First-principles data

r²SCAN gives RuIr3Cu2B3 [Amm2, No. 38] a magnetic moment per atom of 0.02 μB/atom.
r²SCAN+rVV10 gives TlAgUSe3 [Cmcm, No. 63] a Vzz(Tl) of 3.31 ×10²¹ V/m², an electric field gradient asymmetry η at the thallium nucleus of 0.82, a Vzz(Ag) of -4.61 ×10²¹ V/m² and an electric field gradient asymmetry η at the silver nucleus of 0.00.